First-principles data

We ran r2SCAN on ScIn2Al in P4/mmm and found that its unscreened Drude plasma energy is 5.89 eV, its lowest unscreened intraband plasma energy over electric-field directions is 5.70 eV, its lowest plasmon energy is 13.01 eV, its −ε′/ε″ (633 nm) is 0.24, its solar absorptance of an opaque sample is 35 % and its T_lum (film thickness 10 nm) is 13 %. We ran r2SCAN on tetragonal PrMg12 in I4/mmm and found that its formation energy per atom is -0.06 eV per atom. When monoclinic Ti2VSe4 in C2/m is calculated with r2SCAN, the computed V(∂E_g^dir/∂V) is 1.36 eV, the volume dependence of the magnetic moment, ∂ln m/∂ln V is 1.01 and the B is 67.1 GPa. We ran r2SCAN on cubic Y7Mg in Fm-3m and found that its unscreened Drude plasma energy is 2.37 eV, its lowest plasmon energy is 11.31 eV, its −ε′/ε″ (633 nm) is 0.63, its solar absorptance of an opaque sample is 39 %, its T_lum (film thickness 10 nm) is 35 % and its interband ε_2 averaged over 800–2500 nm is 41.